First-principles data

compound  symmetry  system  theory  remark  result
hexagonal Co (cobalt metal)  P63/mmc  isolated 0.4 nm thick (0001) slab, 2-atomic-layer-thick film  r2SCAN on rescaled PBEsol geometries  -  max. site magnetic moment 1.88 μ_B; sum of local magnetic moments per 2-atom cell 3.76 μ_B
NbAs  I41md  free-standing 1.18 nm thick (001) film, 8 atomic layers, unlike faces with the top one Nb-terminated, with 8.3 H atoms/nm² adsorbed in an ordered layer on the top face  RPBE on rescaled r2SCAN geometries  functionals differ widely on its moments  max. site magnetic moment 0.00 μ_B